Simulation summary

With r2SCAN meta-GGA, we obtain for an O atom (bonded to 2 In, 1 Ga and 1 Zn; 3.76 Å from the defect) at interstitial H (charge +1; as a hydroxyl; nearest metals Zn at 2.3 Å, Zn at 2.3 Å, Zn at 2.6 Å, Zn at 2.6 Å and In at 2.8 Å) in non-crystalline InGaZnO4 (remark: not checked against measurements; a learned potential made the glass; without the cell's charged background, about 0.2 eV higher per unit of positive charge; with the core hole its sign may differ) an initial-state contribution to the O 1s binding energy shift from the average over O atoms in the defect-free film of -0.12 eV and an O 1s binding energy shift in the initial-state approximation, relative to the same atom without the defect of -0.03 eV.